Calculated properties

compound & symmetry & system & theory & result \\
\hline
BaTiTe3 & P6_3/mmc & (0001) plane strained biaxially by -1% & PET-MAD-S 1.6 (machine-learned potential) & energy difference ΔE with respect to the unstrained lattice 1.571 meV atom⁻¹; mean in-plane stress (negative in compression) -0.805 GPa \\
NaCl-type GaN & - & +1.6% [111] uniaxial strain & PET-MAD-S 1.6+D3(BJ) (machine-learned potential) & energy difference ΔE with respect to the unstrained lattice 3.684 meV atom⁻¹; axial stress under uniaxial loading (tensile positive) 8.064 GPa \\
GeGa2Te4 & R3m & -0.8% biaxial strain in the (0001) plane & rev-vdW-DF2 & energy difference ΔE with respect to the unstrained lattice 1.035 meV atom⁻¹; mean in-plane stress (negative in compression) -0.774 GPa \\
Be12Ta & I4/mmm & +4.5% biaxial strain in the (100) plane & CHGNet 0.3.0 (machine-learned potential) & energy difference ΔE with respect to the unstrained lattice 18.82 meV atom⁻¹; mean in-plane stress (negative in compression) 7.530 GPa \\
InGa5P3As3 & Pm & +1% [001] uniaxial strain & MACE-MPA-0+D3(BJ) (machine-learned potential) & energy difference ΔE with respect to the unstrained lattice 0.697 meV atom⁻¹; axial stress under uniaxial loading (tensile positive) 0.990 GPa \\
1T-HfSe2 & P-3m1 & +3% (0001) biaxial strain, out-of-plane dimension fixed & DFT-LDA & energy difference ΔE with respect to the unstrained lattice 19.57 meV atom⁻¹; mean in-plane stress (negative in compression) 4.221 GPa \\
NaH4N3C3O4 & P-1 & +2% uniaxial deformation along [001], cell otherwise fixed & PET-MAD-S 1.6+D3(BJ) (machine-learned potential) & energy difference ΔE with respect to the unstrained lattice 1.226 meV atom⁻¹; axial stress under uniaxial loading (tensile positive) 1.931 GPa \\
hexagonal-diamond Ge & - & -3% (0001) biaxial strain, out-of-plane dimension fixed & PET-OMat-S (machine-learned potential) & energy difference ΔE with respect to the unstrained lattice 21.45 meV atom⁻¹; mean in-plane stress (negative in compression) -5.111 GPa \\
ordered BaZr0.5Ti0.5O3 & P4/mmm & +1.6% uniaxial deformation along [110], cell otherwise fixed & r2SCAN meta-GGA & energy difference ΔE with respect to the unstrained lattice 3.036 meV atom⁻¹; axial stress under uniaxial loading (tensile positive) 4.762 GPa \\
zinc-blende AlAs & F-43m & +3% uniaxial strain along [001] & PET-MAD-S 1.6 (machine-learned potential) & energy difference ΔE with respect to the unstrained lattice 4.810 meV atom⁻¹; axial stress under uniaxial loading (tensile positive) 2.280 GPa \\
SnGe2SeTe2 & P3m1 & (0001) plane strained biaxially by +1.5% & DFT (PBEsol) & energy difference ΔE with respect to the unstrained lattice 3.319 meV atom⁻¹; mean in-plane stress (negative in compression) 1.362 GPa \\
TaNbC & P3m1 & +1.5% biaxial strain in the (10-10) plane & PET-OMat-S (machine-learned potential) & energy difference ΔE with respect to the unstrained lattice 8.133 meV atom⁻¹; mean in-plane stress (negative in compression) 5.864 GPa \\
In7PAs6 & R3 & (11-20) plane strained biaxially by +3% & DFT (PBEsol) & energy difference ΔE with respect to the unstrained lattice 15.55 meV atom⁻¹; mean in-plane stress (negative in compression) 2.943 GPa \\
ScInB2O6 & R-3 & -1.2% [1-100] uniaxial strain & PET-MAD-S 1.6 (machine-learned potential) & energy difference ΔE with respect to the unstrained lattice 1.098 meV atom⁻¹; axial stress under uniaxial loading (tensile positive) -2.837 GPa \\
ZnPbO2 & P4mm & -3% uniaxial deformation along [100], cell otherwise fixed & DFT-LDA & energy difference ΔE with respect to the unstrained lattice 5.770 meV atom⁻¹; axial stress under uniaxial loading (tensile positive) -3.927 GPa \\
BiSbSe2Te & R3m & +2% [1-100] uniaxial strain & PET-OMAD-S+D3(BJ) (machine-learned potential) & energy difference ΔE with respect to the unstrained lattice 1.602 meV atom⁻¹; axial stress under uniaxial loading (tensile positive) 0.749 GPa \\
V6O13 & C2/m & (001) plane strained biaxially by -0.5% & CHGNet 0.3.0 (machine-learned potential) & energy difference ΔE with respect to the unstrained lattice 0.516 meV atom⁻¹; mean in-plane stress (negative in compression) -1.331 GPa \\
Ga3B2NP4 & R3m & +4.5% shear strain between [0001] and [11-20] & PET-OMat-S+D3(BJ) (machine-learned potential) & energy difference ΔE with respect to the unstrained lattice 5.550 meV atom⁻¹; shear stress 2.596 GPa \\
GaAlO3 & R3c & +1.5% biaxial strain in the (0001) plane & PET-OMat-S+D3(BJ) (machine-learned potential) & energy difference ΔE with respect to the unstrained lattice 6.173 meV atom⁻¹; mean in-plane stress (negative in compression) 7.062 GPa \\
Zr2Ti2NbN5 & C2/m & (001) plane strained biaxially by -2% & PET-MAD-S 1.6 (machine-learned potential) & energy difference ΔE with respect to the unstrained lattice 12.04 meV atom⁻¹; mean in-plane stress (negative in compression) -9.204 GPa \\
PdAu & R-3m & +2.25% (0001) biaxial strain, out-of-plane dimension fixed & SevenNet-l3i5 (machine-learned potential) & energy difference ΔE with respect to the unstrained lattice 15.66 meV atom⁻¹; mean in-plane stress (negative in compression) 6.246 GPa \\
Sc2AgGeN4 & P-6m2 & sheared by +0.75% between the [0001] and [11-20] axes & DFT (PBE) & energy difference ΔE with respect to the unstrained lattice 0.147 meV atom⁻¹; shear stress 0.476 GPa \\
ordered SnS0.25Se0.5Te0.25 & Pmmm & sheared by +4.5% between the [001] and [010] axes & DFT (PBEsol) & energy difference ΔE with respect to the unstrained lattice 2.461 meV atom⁻¹; shear stress 0.652 GPa \\
YSc2In2N5 & Immm & +1.6% biaxial strain in the (001) plane, other dimensions held & DFT (PBE) & energy difference ΔE with respect to the unstrained lattice 8.237 meV atom⁻¹; mean in-plane stress (negative in compression) 6.215 GPa \\
Mn2Fe2PdNi3 & Pmmm & -0.75% [010] uniaxial strain & MACE-MPA-0 (machine-learned potential) & energy difference ΔE with respect to the unstrained lattice 0.247 meV atom⁻¹; axial stress under uniaxial loading (tensile positive) -0.858 GPa \\
ordered Sn0.25Ge0.75 & P-6m2 & (0001) plane strained biaxially by -2% & r2SCAN meta-GGA & energy difference ΔE with respect to the unstrained lattice 10.44 meV atom⁻¹; mean in-plane stress (negative in compression) -3.191 GPa \\
ordered CdS0.75Se0.25 & Pmm2 & (001) plane strained biaxially by -0.8% & DFT (PBE) & energy difference ΔE with respect to the unstrained lattice 0.501 meV atom⁻¹; mean in-plane stress (negative in compression) -0.377 GPa \\
InN & F-43m & +2% [111] uniaxial strain & SCAN & energy difference ΔE with respect to the unstrained lattice 3.873 meV atom⁻¹; axial stress under uniaxial loading (tensile positive) 4.109 GPa \\
ordered Ge0.5Sn0.5O2 & Cmmm & -3% [010] uniaxial strain & DFT-LDA & energy difference ΔE with respect to the unstrained lattice 13.73 meV atom⁻¹; axial stress under uniaxial loading (tensile positive) -14.55 GPa \\
brookite TiO2 & - & (010) plane strained biaxially by +0.8% & DFT (PBE) & energy difference ΔE with respect to the unstrained lattice 1.043 meV atom⁻¹; mean in-plane stress (negative in compression) 2.082 GPa \\
LaBiAl2O6 & R32 & (0001) plane strained biaxially by -0.75% & PET-OMAD-S (machine-learned potential) & energy difference ΔE with respect to the unstrained lattice 1.733 meV atom⁻¹; mean in-plane stress (negative in compression) -3.402 GPa \\
AuAg2PdIn & R3m & -2.4% biaxial strain in the (0001) plane & MACE-MPA-0 (machine-learned potential) & energy difference ΔE with respect to the unstrained lattice 6.848 meV atom⁻¹; mean in-plane stress (negative in compression) -2.625 GPa \\